Simulation summary

Calculations on a (100)-oriented Cs2SnCl3Br surface (I4mm, No. 107) (5.5 Å film) with hybrid DFT (HSE06) yield a surface energy of 0.07 J/m2. With HISS, we obtain for a sheet of NiCl2 (P63mc) (2 layers) a hole mass (harmonic mean over directions) of 0.780 m_e and a largest spin moment on one atom of 1.713 μB.